According to transition-state theory on r²SCAN+rVV10, trimethylgallium adsorbed on a full inhibitor layer of aniline (bound by aniline + OH* → C6H6N* + H2O; 4.2 per nm²) on non-crystalline HfO2 with 6.7 surface OH groups per square nanometer (1.19 nm² cell) (remark: not checked against measurements; one patch of a glass that a learned potential made; with estimated vibrations) has an Arrhenius activation energy E_a,des for desorption of the intact molecule, T = 250 °C of 0.45 eV, a log10 of the pre-exponential for desorption of the adsorbed molecule without reaction, in s⁻¹, at 250 °C of 16.1, a log10 k_des (k_des in s⁻¹) for desorption of the intact molecule at 150 °C of 10.7, a log10 k_des (k_des in s⁻¹) for desorption of the intact molecule at 250 °C of 11.7 and a log10 k_des (k_des in s⁻¹) for desorption of the intact molecule at 350 °C of 12.4.
At the transition-state theory on r²SCAN+rVV10 level, Mo(CO)6 adsorbed on a full inhibitor layer of thiophene (bound by thiophene → C4H3S* + ½ H2; 3.9 per nm²) on bare TiN(100) slab (1.78 nm² cell) (remark: not checked against measurements; its electronic state is in doubt; with estimated vibrations) shows an Arrhenius activation energy E_a,des for desorption of the intact molecule, T = 250 °C of 0.51 eV, a log10 of the pre-exponential for desorption of the adsorbed molecule without reaction, in s⁻¹, at 250 °C of 16.4, a log10 k_des (k_des in s⁻¹) for desorption of the intact molecule at 150 °C of 10.4, a log10 k_des (k_des in s⁻¹) for desorption of the intact molecule at 250 °C of 11.6 and a log10 k_des (k_des in s⁻¹) for desorption of the intact molecule at 350 °C of 12.3.
According to rev-vdW-DF2//r²SCAN+rVV10, the reaction O-[C3H9Si]* + Cu(hfac)2 → O-Cu(hfac)* + [C3H9Si]hfac (Cu(hfac)2 = bis(hexafluoroacetylacetonato)copper) at a full inhibitor layer of (dimethylamino)trimethylsilane (bound by SiMe3(NMe2) + H* → SiC3H9* + C2H7N; 2.8 per nm²), less one molecule per cell, on non-crystalline SiO2 with 4.1 surface OH groups per square nanometer (1.45 nm² cell) (remark: not checked against measurements; one patch of a glass that a learned potential made; the slab has a lower form) has a reaction energy to the adsorbed products, relative to the separated reactants of 1.13 eV and a net reaction energy with reactants and products at infinite separation of 1.31 eV.
At the transition-state theory on optB88-vdW//r²SCAN+rVV10 level, HfCl4 adsorbed on a full inhibitor layer of (dimethylamino)dimethyl(octyl)silane (bound by SiMe2(nOct)(NMe2) → SiC12H28N* + ½ H2; 1.9 per nm²) on clean (0001) surface of ruthenium (1.57 nm² cell) (remark: not checked against measurements; it binds more strongly between the inhibitors; the inhibitors move aside, over an unknown barrier; with estimated vibrations) shows an Arrhenius activation energy E_a,des for desorption of the intact molecule, T = 250 °C of 0.81 eV, a log10 k_des (k_des in s⁻¹) for desorption of the intact molecule at 150 °C of 6.8, a log10 k_des (k_des in s⁻¹) for desorption of the intact molecule at 250 °C of 8.7 and a log10 k_des (k_des in s⁻¹) for desorption of the intact molecule at 350 °C of 9.9.